AsGa6Sb5 (space group C222, No. 21) by PET-MAD-S 1.6 (machine-learned potential) => VRH shear modulus G 31.34 GPa, aggregate Young's modulus Y (VRH) 78.03 GPa, isotropic Poisson ratio (VRH) 0.245, Vickers hardness (empirical model) 4.732 GPa, longitudinal sound velocity vl (polycrystalline) 4.114 km/s, polycrystalline shear wave velocity 2.391 km/s
NbMn8Fe3 (space group P3m1) by N12 => atomic volume 11 Å³ per atom
CrMoO6Sr (space group Cm, No. 8) by HSE06 hybrid DFT => net spin moment 0.2 μ_B/atom
Sr2SnO4 (distrontium stannate) (space group P4_2/ncm, No. 138), +3.6% biaxial strain in the (001) plane by rigid-ion Morse (force field) (remark: doubtful) => E(ε) − E(0) 21.28 meV/atom, mean in-plane stress (negative in compression) 5.754 GPa
MnPd4Pt (space group C2/m, No. 12) by PBEsol+DMFT => maximum PM-phase persistent d-shell moment 4.080 μ_B, largest instantaneous d-shell magnetic moment 4.159 μ_B
Ir7Al3 (space group C2/m), +1% biaxial strain in the (010) plane by PET-OMat-S (machine-learned potential) => E(ε) − E(0) 2.821 meV/atom, mean in-plane stress (negative in compression) 3.054 GPa
USb2 (uranium diantimonide) (space group P4/nmm, No. 129) by DFT (PBEsol) => net spin moment 0.0 μ_B/atom
Hf4InNi4Sb2Tl (space group I-4, No. 82), on the lattice of Hf4Pt4TlInSb2 by SCAN+rVV10 => theoretical electronic band gap 0.4 eV
V2S3Se (space group P3m1), on the lattice of Cr2S3Se by r²SCAN+rVV10 => net spin moment 0.3 μ_B/atom
Cu7Ir3 (space group Cm, No. 8) by HSE06 hybrid DFT => theoretical electronic band gap 0.0 eV
Ge7Se4SnTe4 (space group Pm, No. 6) by rev-vdW-DF2 => theoretical smallest direct gap 0.403 eV
AgK2S6Yb3 (space group C2/m, No. 12) by r2SCAN meta-GGA (remark: doubtful) => ⟨dNN⟩ 2.778 Å, unit-cell edge length a 6.902 Å, b lattice parameter 11.94 Å, cell parameter along the c axis 7.266 Å, ⟨d⟩ from the Ag site to its 6 NNs 2.974 Å